Rb2SeO3 [P321]
functional: DFT (r2SCAN)
⟨V_Bader⟩(Rb): 26.7 Å^3
⟨V_Bader⟩(Se): 20.8 Å^3
⟨V_Bader⟩(O): 18.5 Å^3

TiFeNiPt [Pmmm]
functional: DFT (r2SCAN)
⟨V_Bader⟩(Ti): 9.1 Å^3
⟨V_Bader⟩(Fe): 11.7 Å^3
⟨V_Bader⟩(Ni): 12.3 Å^3
⟨V_Bader⟩(Pt): 19.3 Å^3

Cr₂(PO₄)(P₂O₇) [No. 15]
functional: r²SCAN+U
⟨V_Bader⟩(Cr): 7.3 Å^3
⟨V_Bader⟩(P): 2.8 Å^3
⟨V_Bader⟩(O): 14.6 Å^3

Rh2Ti4S9 [P-3c1]
functional: DFT (r2SCAN)
⟨V_Bader⟩(Rh): 14.3 Å^3
⟨V_Bader⟩(Ti): 9.1 Å^3
⟨V_Bader⟩(S): 21.6 Å^3